Calculated properties

Task: estimate the r²SCAN+rVV10//rev-vdW-DF2 result for the Si2Cl6* → SiCl2SiCl3* + Cl* step on IrSi(011) with Si termination, axes b < a < c, and 10.2 P per nm² preadsorbed (1.57 nm² cell) (remark: the same calculation in rev-vdW-DF2 missed its lab check on clean surfaces' barriers; the saddle has no imaginary mode on a rigid slab; DFT didn't follow the whole path).
Answer: activation energy (Ea) relative to the adsorbed reactant state 0.74 eV and ETS relative to the gas-phase reactant 0.12 eV

Q: What does optB88-vdW//rev-vdW-DF2 give for the dissociation of SiHN(C(CH3)(NCH3))(CH3)* into Me-amd* and SiH* on Co/Si-terminated CoSi2(110) (Me-amd: N,N'-dimethylacetamidinate) (remark: the same calculation in rev-vdW-DF2 missed its lab check; the barrier may be too low, as DFT didn't follow the whole path; an earlier saddle may be higher)?
A: The activation energy (Ea) relative to the adsorbed reactant state is 0.46 eV.

Task: estimate the optB88-vdW//rev-vdW-DF2 result for formation of cyclo[CH2CH2CH2CH2CH]* and H* from cyclo[CH2CH2CH2CH2CH2]* on the Rh(100) facet (remark: the same calculation in rev-vdW-DF2 missed its lab check).
Answer: activation energy (Ea) relative to the adsorbed reactant state 0.55 eV and ETS relative to the gas-phase reactant -0.20 eV

Task: estimate the optB88-vdW//rev-vdW-DF2 result for HCOOH* → COOH* + H* on Ru(0001) already carrying 5.9 × 10¹⁴ Cl adatoms/cm² (1.02 nm² cell) (remark: the same calculation in rev-vdW-DF2 missed its lab check on clean surfaces' barriers).
Answer: activation energy (Ea) relative to the adsorbed reactant state 0.79 eV, reverse barrier height, Eb,rev, from products at infinite separation on the surface 0.94 eV and change in apparent activation energy relative to the clean surface, both measured from the gas phase 0.37 eV